First-principles data

Q: What does HISS give for CaPt2Au4 (space group I4/mmm) (-1.2% uniaxial strain along [110])?
A: The theoretical band-gap energy is 0.00 eV.

Q: What does r²SCAN+D3(BJ) give for Sc6S2Se2Te5 (space group C2/m)?
A: The volume per atom is 27.1 Å^3/atom.

Task: estimate the HSE03 result for Ti12CO3N2 (space group Cmm2) (at 2.5 GPa).
Answer: theoretical band-gap energy 0.00 eV

Task: estimate the rev-vdW-DF2 result for BiIn2SbTe6 (space group Cm).
Answer: formation energy -0.20 eV/atom

Task: estimate the PBEsol result for TiVGe4 (space group F222) (+2.4% biaxial strain in the (001) plane, other dimensions held).
Answer: DOS within ~0.2 eV of E_F 0.485 states/eV per atom, elastic strain energy 13.83 meV/atom and half-trace of the in-plane stress tensor (compression negative) 5.974 GPa

Q: What does r²SCAN+rVV10 give for ZrMoSnS6 (space group P3m1)?
A: The DOS within ~0.2 eV of E_F is 0.209 states/eV per atom.

Q: What does PBEsol give for TaZnPd6 (space group P-6m2)?
A: The volume per atom is 14.6 Å^3/atom.

Q: What does PBEsol+D3(BJ) give for MgLi2SiS4 (space group I-42m)?
A: The theoretical band-gap energy is 3.18 eV.

Task: estimate the evGW0@r²SCAN result for LaAlSe2 (space group Cm) (at 1.5 GPa).
Answer: median optical transition energy 5.309 eV

Q: What does PET-OMat-S (machine-learned potential) give for V3Zn (space group Pm-3m) (remark: without LO-TO splitting)?
A: The highest optical phonon frequency at Γ is 274 cm⁻¹.

Q: What does PBEsol give for Zr4Co3NiSi4 (space group I-42m) (+1.5% biaxial strain in the (001) plane)?
A: The DOS within ~0.4 eV of E_F is 1.155 states/eV per atom, the elastic strain energy is 5.777 meV/atom and the half-trace of the in-plane stress tensor (compression negative) is 3.970 GPa.

Q: What does r²SCAN+D4 give for CBrN (space group I4mm)?
A: The CBM effective mass is 0.74 m_e.